First-principles data

Crystal & Space group & Method & Average distance from the Tl site to its 4 nearest neighbors [angstrom] \\
\hline
CuHgTlTe$_3$ & No. 8 & r2SCAN meta-GGA & 2.907 \\